Computed values

Task: estimate the DFT-r2SCAN result for Y2MgHfO6 (space group R3).
Answer: 4d orbital population per Y atom (occupied states) 1.2, centroid of the occupied Y 4d PDOS (E_VBM = 0) -2.17 eV, 5d orbital population per Hf atom (occupied states) 1.7, centroid of the occupied Hf 5d PDOS (E_VBM = 0) -2.57 eV, 2p orbital population per O atom (occupied states) 5.0 and centroid of the occupied O 2p PDOS (E_VBM = 0) -1.53 eV

Q: What does DFT-r2SCAN give for PdPtAuB (space group R3m)?
A: The 2p orbital population per B atom (occupied states) is 2.4 and the centroid of the occupied B 2p PDOS (E_F = 0) is -5.35 eV.

Task: estimate the r2SCAN+U result for Li2CeLuF8 (space group I-4).
Answer: 5d orbital population per Ce atom (occupied states) 0.9, centroid of the occupied Ce 5d PDOS (E_VBM = 0) -6.50 eV, 4f orbital population per Ce atom (occupied states) 1.2, centroid of the occupied Ce 4f PDOS (E_VBM = 0) -0.33 eV, 5d orbital population per Lu atom (occupied states) 0.9 and centroid of the occupied Lu 5d PDOS (E_VBM = 0) -6.53 eV

Q: What does DFT-r2SCAN give for NaEuTiNbO6F (space group Imma)?
A: The 4d orbital population per Nb atom (occupied states) is 2.5, the centroid of the occupied Nb 4d PDOS (E_VBM = 0) is -3.62 eV, the 2p orbital population per O atom (occupied states) is 4.9, the centroid of the occupied O 2p PDOS (E_VBM = 0) is -2.18 eV, the 2p orbital population per F atom (occupied states) is 5.6 and the centroid of the occupied F 2p PDOS (E_VBM = 0) is -4.82 eV.

Task: estimate the DFT-r2SCAN result for MgCd2OsO6 (space group P2_1/c).
Answer: 4d orbital population per Cd atom (occupied states) 9.9, centroid of the occupied Cd 4d PDOS (E_VBM = 0) -7.65 eV, 5d orbital population per Os atom (occupied states) 5.0, centroid of the occupied Os 5d PDOS (E_VBM = 0) -5.23 eV, 2p orbital population per O atom (occupied states) 5.1 and centroid of the occupied O 2p PDOS (E_VBM = 0) -3.67 eV

Q: What does DFT-r2SCAN give for Sc2ZrSnN (space group P4/mmm)?
A: The 3d orbital population per Sc atom (occupied states) is 1.8, the centroid of the occupied Sc 3d PDOS (E_F = 0) is -2.48 eV, the 4d orbital population per Zr atom (occupied states) is 3.0, the centroid of the occupied Zr 4d PDOS (E_F = 0) is -2.50 eV, the 5s orbital population per Sn atom (occupied states) is 1.3 and the centroid of the occupied Sn 5s PDOS (E_F = 0) is -8.60 eV.

Q: What does r2SCAN+rVV10 give for C14H11N2NdO11 (space group P-1)?
A: The 2p orbital population per N atom (occupied states) is 3.5, the centroid of the occupied N 2p PDOS (E_VBM = 0) is -3.72 eV, the 1s orbital population per H atom (occupied states) is 0.5, the centroid of the occupied H 1s PDOS (E_VBM = 0) is -6.21 eV, the 5d orbital population per Nd atom (occupied states) is 1.2 and the centroid of the occupied Nd 5d PDOS (E_VBM = 0) is -3.20 eV.

Q: What does DFT-r2SCAN give for Y2Rh3IrGa4 (space group P-4m2)?
A: The 4s orbital population per Ga atom (occupied states) is 1.1, the centroid of the occupied Ga 4s PDOS (E_F = 0) is -7.14 eV, the 4p orbital population per Ga atom (occupied states) is 2.1 and the centroid of the occupied Ga 4p PDOS (E_F = 0) is -3.28 eV.

Task: estimate the DFT-r2SCAN result for La2CuAu (space group Amm2).
Answer: 5d orbital population per La atom (occupied states) 2.3, centroid of the occupied La 5d PDOS (E_F = 0) -1.88 eV, 4f orbital population per La atom (occupied states) 0.2, centroid of the occupied La 4f PDOS (E_F = 0) -1.84 eV, 3d orbital population per Cu atom (occupied states) 9.7 and centroid of the occupied Cu 3d PDOS (E_F = 0) -3.06 eV

Q: What does DFT-r2SCAN give for RbNb3O8 (space group Pmmn)?
A: The 4p orbital population per Rb atom (occupied states) is 6.0, the centroid of the occupied Rb 4p PDOS (E_VBM = 0) is -8.18 eV, the 4d orbital population per Nb atom (occupied states) is 2.5, the centroid of the occupied Nb 4d PDOS (E_VBM = 0) is -3.22 eV, the 2p orbital population per O atom (occupied states) is 4.8 and the centroid of the occupied O 2p PDOS (E_VBM = 0) is -2.01 eV.

Q: What does r2SCAN+U give for K3WCl2F6 (space group P-3m1)?
A: The 3p orbital population per K atom (occupied states) is 6.0, the centroid of the occupied K 3p PDOS (E_VBM = 0) is -12.21 eV, the 5d orbital population per W atom (occupied states) is 2.9, the centroid of the occupied W 5d PDOS (E_VBM = 0) is -5.80 eV, the 3p orbital population per Cl atom (occupied states) is 5.8 and the centroid of the occupied Cl 3p PDOS (E_VBM = 0) is -1.31 eV.

Task: estimate the DFT-r2SCAN result for EuP5O14 (space group P2_1/c).
Answer: 5d orbital population per Eu atom (occupied states) 1.1, centroid of the occupied Eu 5d PDOS (E_VBM = 0) -3.68 eV, 4f orbital population per Eu atom (occupied states) 6.1, centroid of the occupied Eu 4f PDOS (E_VBM = 0) -0.86 eV, 3p orbital population per P atom (occupied states) 1.1 and centroid of the occupied P 3p PDOS (E_VBM = 0) -5.98 eV

Q: What does DFT-r2SCAN give for ScTi2AlC (space group P4/mmm)?
A: The 3d orbital population per Sc atom (occupied states) is 1.9, the centroid of the occupied Sc 3d PDOS (E_F = 0) is -2.30 eV, the 3d orbital population per Ti atom (occupied states) is 2.8, the centroid of the occupied Ti 3d PDOS (E_F = 0) is -2.01 eV, the 3p orbital population per Al atom (occupied states) is 2.7 and the centroid of the occupied Al 3p PDOS (E_F = 0) is -2.11 eV.

Q: What does r2SCAN+rVV10 give for C12H14CuN4O5 (space group C2)?
A: The 2p orbital population per N atom (occupied states) is 3.9, the centroid of the occupied N 2p PDOS (E_VBM = 0) is -5.15 eV, the 1s orbital population per H atom (occupied states) is 0.6 and the centroid of the occupied H 1s PDOS (E_VBM = 0) is -6.76 eV.

Task: estimate the DFT-r2SCAN result for Sc2ZnIn3 (space group Fmmm).
Answer: 3d orbital population per Sc atom (occupied states) 2.0, centroid of the occupied Sc 3d PDOS (E_F = 0) -1.51 eV, 3d orbital population per Zn atom (occupied states) 10, centroid of the occupied Zn 3d PDOS (E_F = 0) -7.69 eV, 5s orbital population per In atom (occupied states) 1.1 and centroid of the occupied In 5s PDOS (E_F = 0) -6.37 eV

Q: What does r2SCAN+rVV10 give for BiPtTe (space group P3m1)?
A: The 6s orbital population per Bi atom (occupied states) is 1.9, the centroid of the occupied Bi 6s PDOS (E_F = 0) is -10.79 eV, the 6p orbital population per Bi atom (occupied states) is 3.0, the centroid of the occupied Bi 6p PDOS (E_F = 0) is -2.98 eV, the 5d orbital population per Pt atom (occupied states) is 9.0 and the centroid of the occupied Pt 5d PDOS (E_F = 0) is -3.51 eV.